Calculated properties

Crystal  Case  Method  Shortest adsorbate–surface O–Ti distance [angstrom]  Shortest adsorbate–surface C–N distance [angstrom]  Largest change in C-O bond length on adsorption [angstrom]
CO<sub>2</sub> on the bare TiN(100) surface  coverage 0.86 × 10¹⁴ cm⁻², molecular state  r²SCAN+rVV10  2.20  1.40  0.114